Computed values

Q: What does r2SCAN give for La2Rh3InGe4 [P-4m2]?
A: The bulk modulus is 120 GPa.

Task: estimate the r2SCAN+U result for Ba3CoRu2O9 [Cmcm].
Answer: bulk modulus 119 GPa

Q: What does r2SCAN give for Sr2AuSn [P4/mmm]?
A: The bulk modulus is 40 GPa.

Task: estimate the r2SCAN+rVV10 result for Ba2(ClO2)4·7H2O [C2/c].
Answer: bulk modulus 32 GPa

Task: estimate the r2SCAN result for Y3Ni2Zn4 [C2/m].
Answer: bulk modulus 80 GPa

Task: estimate the r2SCAN result for ScNi2Ge2Si [I4/mmm].
Answer: bulk modulus 133 GPa

Task: estimate the r2SCAN result for Y3Ga9Al2 [Immm].
Answer: bulk modulus 79 GPa

Task: estimate the r2SCAN result for Na5SnP3 [P21/c].
Answer: bulk modulus 32 GPa

Task: estimate the r2SCAN result for HfTiRh2 [P4/mmm].
Answer: bulk modulus 194 GPa

Task: estimate the r2SCAN result for Hf2P [Pnnm].
Answer: bulk modulus 155 GPa

Task: estimate the r2SCAN result for Ag2SnSe2 [R-3m].
Answer: bulk modulus 61 GPa

Q: What does r2SCAN give for ScTiNb [P4/nmm]?
A: The bulk modulus is 87 GPa.

Q: What does r2SCAN+U give for Mg3MnO4 [I4/mmm]?
A: The bulk modulus is 163 GPa.

Task: estimate the r2SCAN+rVV10 result for AgIn4AlTe8 [P-42m].
Answer: bulk modulus 30 GPa

Q: What does r2SCAN give for Ba2ScInO6 [Fm-3m]?
A: The bulk modulus is 120 GPa.

Task: estimate the r2SCAN result for YSnSi [Cmcm].
Answer: bulk modulus 73 GPa